DFT results

At the r²SCAN level, Ca2NiRuSn4 (Amm2, orthorhombic) shows a tin 5p occupation number per atom of 3.0 and an occupied Sn 5p band center relative to the Fermi level of -3.07 eV.
According to r²SCAN, LiCd2(SeO3)2(OH) (P21/c, monoclinic) has a cadmium 4d occupation number per atom of 9.9, an occupied Cd 4d band centre relative to the VBM of -6.12 eV, a hydrogen 1s occupation number per atom of 0.3, an occupied H 1s band centre relative to the VBM of -5.15 eV, a selenium 4p occupation number per atom of 2.1 and an occupied Se 4p band centre relative to the VBM of -4.63 eV.
According to r²SCAN+rVV10, CsPuH2Br8 (P-1) has a cesium 5p occupation number per atom of 6.0, an occupied Cs 5p band centre relative to the VBM of -6.50 eV, a plutonium 6d occupation number per atom of 2.5, a plutonium 5f occupation number per atom of 4.9, an occupied Pu 5f band centre relative to the VBM of -1.37 eV and a hydrogen 1s occupation number per atom of 0.5.
According to r²SCAN, Cs2CeF6 (P-3m1, trigonal) has a fluorine 2p occupation number per atom of 5.5 and an occupied F 2p band centre relative to the VBM of -0.83 eV.
At the r²SCAN level, Sc3PuS4 (R-3m, rhombohedral) shows a scandium 3d occupation number per atom of 1.9, an occupied Sc 3d band center relative to the Fermi level of -3.62 eV, a plutonium 6d occupation number per atom of 2.2, a plutonium 5f occupation number per atom of 5.5, an occupied Pu 5f band center relative to the Fermi level of -1.09 eV and a sulfur 3p occupation number per atom of 4.6.
At the r²SCAN level, Sr2Eu(AsO4)2 (R-3m, rhombohedral) shows an arsenic 4p occupation number per atom of 1.2, an occupied As 4p band center relative to the Fermi level of -9.03 eV, an oxygen 2p occupation number per atom of 4.8 and an occupied O 2p band center relative to the Fermi level of -6.59 eV.
According to r²SCAN, AcAuGa6 (P4/mmm, tetragonal) has a gallium 4s occupation number per atom of 1.1, an occupied Ga 4s band center relative to the Fermi level of -6.72 eV, a gallium 4p occupation number per atom of 2.1 and an occupied Ga 4p band center relative to the Fermi level of -3.80 eV.
According to r²SCAN, Hf6MnSn2 (P-62m, hexagonal) has a hafnium 5d occupation number per atom of 3.1, an occupied Hf 5d band center relative to the Fermi level of -1.69 eV, a manganese 3d occupation number per atom of 5.7, an occupied Mn 3d band center relative to the Fermi level of -2.35 eV, a tin 5s occupation number per atom of 1.3 and an occupied Sn 5s band center relative to the Fermi level of -8.03 eV.
At the r²SCAN level, Sr2Ag (Pnma, orthorhombic) shows a silver 4d occupation number per atom of 9.9 and an occupied Ag 4d band center relative to the Fermi level of -4.95 eV.
According to r²SCAN, RhIr2Ga4 (I4/mmm, tetragonal) has a rhodium 4d occupation number per atom of 8.5, an occupied Rh 4d band center relative to the Fermi level of -3.15 eV, an iridium 5d occupation number per atom of 8.1, an occupied Ir 5d band center relative to the Fermi level of -3.66 eV, a gallium 4s occupation number per atom of 1.0 and an occupied Ga 4s band center relative to the Fermi level of -8.15 eV.
According to r²SCAN, Sr2CaPd6PtB2 (R-3m) has a palladium 4d occupation number per atom of 9.3, an occupied Pd 4d band center relative to the Fermi level of -3.57 eV, a platinum 5d occupation number per atom of 9.3, an occupied Pt 5d band center relative to the Fermi level of -2.67 eV, a boron 2p occupation number per atom of 2.5 and an occupied B 2p band center relative to the Fermi level of -4.57 eV.
According to r²SCAN, Rh5Sn (C2/m, monoclinic) has a rhodium 4d occupation number per atom of 8.2, an occupied Rh 4d band center relative to the Fermi level of -2.79 eV, a tin 5s occupation number per atom of 1.3, an occupied Sn 5s band center relative to the Fermi level of -8.81 eV, a tin 5p occupation number per atom of 2.6 and an occupied Sn 5p band center relative to the Fermi level of -4.42 eV.
According to r²SCAN+rVV10, Ca2AgPaS5 (Cmc21) has a silver 4d occupation number per atom of 9.8, an occupied Ag 4d band centre relative to the VBM of -3.30 eV, a protactinium 6d occupation number per atom of 2.7, a protactinium 5f occupation number per atom of 1.7, an occupied Pa 5f band centre relative to the VBM of -1.41 eV and a sulfur 3p occupation number per atom of 4.8.
According to r²SCAN, V2AlN (P63/mmc) has a vanadium 3d occupation number per atom of 3.8, an occupied V 3d band center relative to the Fermi level of -2.54 eV, an aluminum 3p occupation number per atom of 2.3, an occupied Al 3p band center relative to the Fermi level of -3.67 eV, a nitrogen 2p occupation number per atom of 4.1 and an occupied N 2p band center relative to the Fermi level of -6.37 eV.
According to r²SCAN+rVV10, BaSbP (P21/m) has a phosphorus 3p occupation number per atom of 4.1 and an occupied P 3p band center relative to the Fermi level of -3.00 eV.
At the r²SCAN level, YAl6 (P4/nbm, tetragonal) shows an yttrium 4d occupation number per atom of 2.3, an occupied Y 4d band center relative to the Fermi level of -2.25 eV, an aluminum 3p occupation number per atom of 2.1 and an occupied Al 3p band center relative to the Fermi level of -3.57 eV.